compound & system & theory & remark & quadrupole coupling C_Q of ⁶⁷Zn [MHz] \\
\hline
amorphous InGaZnO_x (In/Ga/Zn molar ratio 5/1/3) & Zn atom (bonded to 4 O; 3.57 Å from the defect) at interstitial H (charge -1; as H on metal; nearest metals In at 1.8 Å, In at 2.3 Å, In at 2.4 Å, Zn at 2.7 Å and In at 3.4 Å) & HSE06 on r²SCAN geometries & such values missed their lab check; a learned potential made the glass; usually not the lowest form at this charge; includes a lasting rearrangement of the glass & 20.3 \\
a-InGaZnO$_4$ (cooling rate 270 K/ps) & Zn atom (bonded to 4 O; 3.96 Å from the defect) at interstitial H (charge +1; as a hydroxyl; nearest metals Zn at 2.5 Å, Ga at 2.6 Å, In at 2.6 Å, Zn at 2.9 Å and In at 3.1 Å) & HSE06 on r²SCAN geometries & such values missed their lab check; a learned potential made the glass; the sign means little, as η is near 1 & -27.6 \\